Calculations on Sn3S4Se2 [Cm, monoclinic] (-0.75% biaxial strain in the (001) plane) with PBE+D3(BJ) yield a directionally averaged hole effective mass (harmonic mean) of 0.890 mₑ, an E(ε) − E(0) of 1.166 meV/atom and an average in-plane stress (σxx + σyy)/2 (tensile > 0) of -1.045 GPa.
With optB86b-vdW, we obtain for ordered Sn0.5Ge0.5S1.5Se0.5 [P1, triclinic] (+3% biaxial strain in the (001) plane) (remark: doubtful) a directionally averaged hole effective mass (harmonic mean) of 0.632 mₑ.
Calculations on Cd5PbS5Se [P3m1] (at 0.5 GPa) with PBE+D3(BJ) yield a directionally averaged hole effective mass (harmonic mean) of 0.405 mₑ.
With GGA-PBE, we obtain for Pb3In2O5F2 [I4/mmm, tetragonal] a directionally averaged hole effective mass (harmonic mean) of 0.797 mₑ.
With GLLB-SC, we obtain for pyrochlore In2Ge2O7 (+1.2% biaxial strain in the (001) plane) (remark: doubtful) a directionally averaged hole effective mass (harmonic mean) of 1.172 mₑ.
Calculations on PbGe2SiO8 [P2, monoclinic] (on the lattice of SnGe2SiO8) with GGA-PBE (remark: doubtful) yield a directionally averaged hole effective mass (harmonic mean) of 2.642 mₑ.
With revPBE, we obtain for cesium calcium iodide (CsCaI3) [Pnma, orthorhombic] (on the lattice of RbCaI3) a directionally averaged hole effective mass (harmonic mean) of 0.838 mₑ.
With GGA-PBEsol, we obtain for HfPtS2Se2 [Pm, monoclinic] (+2.25% shear strain between [010] and [100]) a directionally averaged hole effective mass (harmonic mean) of 0.616 mₑ.
With GGA-PBE, we obtain for magnesium zinc oxide (MgZn2O3) [Cm, monoclinic] (+1% uniaxial strain along [010]) a directionally averaged hole effective mass (harmonic mean) of 0.695 mₑ, an E(ε) − E(0) of 0.428 meV/atom and a uniaxial stress (+ tensile, − compressive) of 1.199 GPa.
Calculations on sodium platinum oxide (Na2PtO3) [Fddd, orthorhombic] (-3% biaxial strain in the (001) plane) with r²SCAN yield a directionally averaged hole effective mass (harmonic mean) of 1.921 mₑ.
Calculations on Pb3HfZrTiO9 [P3m1, trigonal] (+1% biaxial strain in the (0001) plane) with revPBE (remark: doubtful) yield a directionally averaged hole effective mass (harmonic mean) of 1.816 mₑ.
With r²SCAN+D3(BJ), we obtain for lanthanum silver tantalum oxide (LaAgTa2O7) [I-4m2, tetragonal] (-1% uniaxial strain along [110]) (remark: doubtful) a directionally averaged hole effective mass (harmonic mean) of 2.517 mₑ.
With LDA, we obtain for cadmium zinc sulfide (Cd2ZnS3) [I-4m2, tetragonal] (+3% uniaxial strain along [100], other dimensions held) a directionally averaged hole effective mass (harmonic mean) of 0.312 mₑ, an E(ε) − E(0) of 7.197 meV/atom and a uniaxial stress (+ tensile, − compressive) of 3.444 GPa.
With r²SCAN, we obtain for BaInBO3F2 [P-62c, hexagonal] (remark: doubtful) a directionally averaged hole effective mass (harmonic mean) of 2.971 mₑ.
With WC, we obtain for GaBP2 [P3m1, trigonal] (remark: doubtful: the gap is so narrow that the bands may be inverted) a directionally averaged hole effective mass (harmonic mean) of 0.319 mₑ.
Calculations on ordered Zr0.5Hf0.5O2 [Pmmn, orthorhombic] with r²SCAN (remark: doubtful) yield a directionally averaged hole effective mass (harmonic mean) of 1.569 mₑ.
Calculations on AlB3N4 [Imm2, orthorhombic] with PBE+D3 (remark: doubtful) yield a directionally averaged hole effective mass (harmonic mean) of 1.181 mₑ.
With LDA, we obtain for yttrium scandium tantalum oxide (YScTa2O8) [P2, monoclinic] a directionally averaged hole effective mass (harmonic mean) of 2.012 mₑ.
Experimentally, Si (Fd-3m) has a hole mass of 0.5 m_e (density-of-states). Calculations on open-framework Si (Si24) [Cmcm, orthorhombic] with SCC-DFTB (tight binding) yield a directionally averaged hole effective mass (harmonic mean) of 0.385 mₑ.
Calculations on yttrium aluminum oxide (YAlO3) [R-3c, rhombohedral] with r²SCAN yield a directionally averaged hole effective mass (harmonic mean) of 0.959 mₑ.
Calculations on ordered Hf0.25Ti0.75O2 [C222, orthorhombic] (at 12 GPa) with GFN1-xTB (tight binding) (remark: doubtful) yield a directionally averaged hole effective mass (harmonic mean) of 2.271 mₑ.
Calculations on Ca2MgH4P2O10 [P-1] with GGA-PBEsol yield a directionally averaged hole effective mass (harmonic mean) of 2.886 mₑ.
Calculations on ordered Mg0.25Cd0.125Zn0.625Se [R3m, rhombohedral] (-3% biaxial strain in the (0001) plane, other dimensions held) with GGA-PBE yield a directionally averaged hole effective mass (harmonic mean) of 0.439 mₑ, an E(ε) − E(0) of 18.91 meV/atom and an average in-plane stress (σxx + σyy)/2 (tensile > 0) of -4.121 GPa.
Calculations on TiSi2O6 [C2, monoclinic] (on the lattice of Si2GeO6) with GGA-PBEsol yield a directionally averaged hole effective mass (harmonic mean) of 1.926 mₑ.